Computed values

With PBEsol+DMFT, we obtain for copper(II) metasilicate (space group No. 11) (remark: not the ground state) a maximum long-time d-shell magnetic moment in the paramagnetic phase of 0.858 Bohr magnetons and an instantaneous d-shell moment (maximum over sites) of 0.937 Bohr magnetons.
Calculations on the (010) surface of SrMg5In2 (space group Immm) (4.3 Å film) with r2SCAN+D3(BJ) (remark: doubtful) yield an electronic DOS in a window of about ±0.2 eV centered on the Fermi energy of 0.707 states/eV per atom.
Calculations on ZnBi2F8 (space group C2/m) with revM06 yield a calculated largest gap near EF of 8.225 eV and a calculated HOMO-LUMO gap of 8.225 eV.
With PBEsol, we obtain for a neutral palladium-on-aluminum antisite (Pd_Al) in Al3CuNiPdY3 (space group No. 143) (27 atoms per supercell) an electronic DOS in a window of about ±0.4 eV centered on the Fermi energy of 0.686 states/eV per atom.